DFT results

r2SCAN+D3(BJ)-ATM+SOC predicts that a neutral N interstitial defect (N_i) in ScSbTe (space group I4/mmm, No. 139) (30-atom supercell, elemental reference states) (remark: doubtful: it includes the strain energy of another functional's geometry) has a formation energy of 1.37 eV.
r2SCAN gives the (1 0 0) facet of IrHf2Si2 (space group Immm, No. 71) (7.5 Å thick film) a work function of 4.38 eV.
HSE06 predicts that SnTi2Ca2O8 (space group C2/m, No. 12) has a lattice parameter along the a axis of 11.29 Å, a lattice parameter b of 6.089 Å, a unit-cell edge length c of 5.238 Å, a ρ of 4.184 g cm⁻³, an average nearest-neighbor distance of 2.008 Å and a lattice parameter β (conventional cell) of 111.3 deg.
r2SCAN+SOC predicts that Br on the Te site (Br_Te) (4-fold site) in Sc3Te4 (space group Pbam, No. 55) (1/16 substitution) has a mean density of states in a window of roughly ±0.4 eV centred on EF of 0.448 states/eV per atom.
r2SCAN gives Ag on the In site (Ag_In) (6-fold site) in InSr2 (space group P31m, No. 157) (1/9 substitution) a lattice parameter along the a axis of 9.293 Å, a unit-cell edge length c of 4.835 Å, an avg. dopant–NN distance (6 neighbors) of 3.292 Å and a change in average atomic volume of -0.630 %.
r2SCAN+rVV10+SOC gives the (1 0 0) facet of CuCsSe (space group Cmcm, No. 63) (10.9 Å thick film) an E_vac − E_CBM of 1.16 eV.
rVV10 gives a 2D sheet of Sn2CaS5 (space group Pmmn, No. 59) (3-layer) a calculated lowest direct band-gap energy E_dir of 1.015 eV.
PBEsol gives the (110) surface of ScNbCo2 (space group P4/mmm) (4.3 Å film) a total magnetic moment per atom of 0.00 Bohr magnetons per atom.
LDA gives Pt5Al (space group P4/mmm) (remark: doubtful: it includes the strain energy of another functional's geometry) an E_f of -0.39 eV per atom.
HSE06 predicts that the (1 1 0) facet of RhV (space group P4/mmm, No. 123) (15.3 Å thick film) has a calculated energy gap of 0.00 eV.
MS0 gives the (1 1 0) facet of WTaSi4 (space group P4/mmm, No. 123) (11.4 Å thick film) (remark: doubtful: it includes the strain energy of another functional's geometry) a surface energy σ of 2.46 J/m2.
PBEsol predicts that BiSc2La2Sb (space group I4mm, No. 107) has an E_f of -0.81 eV per atom.
r2SCAN+SOC gives the (0 0 1) facet of Sn2AuLi2 (space group I41/amd, No. 141) (4.9 Å thick film) (remark: doubtful: it includes the strain energy of another functional's geometry) a surface energy σ of 0.84 J/m2.
PET-OMAD-S (machine-learned potential) predicts that As on the Se site (As_Se) (site 1 of 4) in HfSeTe (space group P3m1, No. 156) (1/16 substitution) (remark: doubtful: it includes the strain energy of another functional's geometry) has a substitution energy E_sub of 1.79 eV.
r2SCAN+D4 predicts that the (1 0 0) facet of Zn2MgTe3 (space group I-4m2, No. 119) (4.4 Å thick film) has an E_vac − E_CBM of 3.01 eV.
HSE06 predicts that the (1 0 1) facet of AgZr5 (space group P4/mmm, No. 123) (9.2 Å thick film) has a work function of 3.38 eV.
r2SCAN gives Mn2Rb3Br7 (space group I4/mmm, No. 139) (remark: not the ground state) a volume of 32.9 Å^3/atom.
PBEsol predicts that the (0 1 0) facet of AlYN2 (space group Pna21, No. 33) (10.5 Å thick film) has an E_vac − E_CBM of 1.86 eV.
MS-PBEl gives Bi on the Sn site (Bi_Sn) (6-fold site) in a sheet of tin sesquioxide (1/12 substitution) (remark: doubtful) an E_vac − E_CBM of 5.40 eV.
r2SCAN predicts that ZnAuRh2Ba4 (space group P-6m2, No. 187) has a lattice parameter along the a axis of 4.552 Å, a unit-cell edge length c of 16.98 Å, a ρ of 5.547 g cm⁻³, an average nearest-neighbor distance of 2.981 Å and a shortest interatomic distance of 2.628 Å.
r2SCAN predicts that Ti on the Hf site (Ti_Hf) in ordered Hf2Ge0.5Si0.5 (space group P4/mcc, No. 124) (1/16 substitution) has a substitution energy E_sub of 0.29 eV.
r2SCAN predicts that Rh3Mn2Mg (space group P4/mmm, No. 123) has a total magnetic moment per atom of 1.35 Bohr magnetons per atom.
PBEsol predicts that PdTi5 (space group Cmmm, No. 65) has an E_f of -0.20 eV per atom.
LDA gives the neutral Li vacancy (V_Li) in LiNa3Cs2As2 (space group Pm, No. 6) (32-atom supercell, elemental reference states) (remark: doubtful: it includes the strain energy of another functional's geometry) a formation energy of 1.25 eV.